DFT results

We ran HSE on TiTa3NbC4 (space group Cm) (remark: doubtful: it includes the strain energy of another functional's geometry) and found that its E_mix (ref. TiNb4C4 and TiTa4C4, both I4/m) is -1.976 meV atom⁻¹.